CdV4O11 (Cmcm) by HSE06 → theoretical band gap 3.6 eV
LiGaSb4 (#22) by HSE06 → theoretical band gap 0.7 eV
ScRuSb (P42/mmc) by HSE06 → theoretical band gap 0.0 eV
InB3O6 (#148) by HSE06 → theoretical band gap 5.7 eV
SrLaO2(O2) (#8) by HSE06 → theoretical band gap 1.8 eV
InSbO4 (Cmmm) by r2SCAN+rVV10 → theoretical band gap 1.5 eV
pyrite iron disulfide by HSE06 → theoretical band gap 2.2 eV
Lu2Hf2O7 (lutetium hafnate) (#12) by HSE06 → theoretical band gap 5.8 eV